According to r²SCAN, PbHgSe₂ [P3̄m1] has a formation energy per atom of -0.34 eV atom⁻¹.